DFT results

| formula | system | method | remark | result |
|---|---|---|---|---|
| wurtzite AlN with 8.33% Ca and 8.33% Hf on the cation sublattice | (0001) film, biaxial strain ε = +1%, one quasi-random cation arrangement in an Al40Ca4Hf4N48 cell | r2SCAN+rVV10 | this method missed its lab check | square of the thickness-mode electromechanical coupling factor kt 12.8 % |
| clean (111) facet of Cu2O | ordered monolayer of the carboxylic acid C5H10O2 (R-COOH → RCOO* + H*, R = butyl, H* on a surface anion), surface density 3.23 molecules per nm², 1 in each cell | r2SCAN+rVV10 on rev-vdW-DF2 geometries | this kind of calculation missed its lab check; such changes were mostly too negative; a non-stoichiometric surface may be more stable; includes a rearrangement of the surface | work function change upon coating (vacuum level shift, no band bending) -0.77 eV |
| F-43m phase of InAs with Te-for-As substitution at 6.25% of the As positions (doping level 1.1×10²¹ cm⁻³) | neutral dopants in a periodic supercell, lattice constants fixed at the undoped r2SCAN+rVV10 values, without SOC | LAK on r2SCAN geometries | not checked against measurements | free-electron-to-donor ratio n/ND 1 |
| 16.7 cation% B-doped layered hexagonal AlN (buckling suppressed, dopants filling complete columns parallel to c) | fully relaxed Al40B8N48 supercell | PBEsol | not checked against measurements | a 3.155 angstrom; lattice parameter c 4.278 angstrom |